{"formula": "the reaction IrCl(CO)3* + B* → Ir(CO)3* + BCl* on Ir(111) precovered with 21.3 B per nm²", "case": "1.03 nm² cell", "xc": "harmonic transition-state theory on optB88-vdW//rev-vdW-DF2", "remark": "the same calculation in rev-vdW-DF2 missed its lab check on clean surfaces' barriers; the surface itself rearranges; an adsorbed state may be short-lived; the search may have missed a lower arrangement of the layer; may be too fast, as any rise to the separated fragments isn't counted", "log10 of the forward rate constant in site⁻¹ s⁻¹ at 200 °C and unit coverages": 5.8, "log10 of the forward rate constant in site⁻¹ s⁻¹ at 300 °C and unit coverages": 7.3, "log10 of the forward rate constant in site⁻¹ s⁻¹ at 400 °C and unit coverages": 8.5}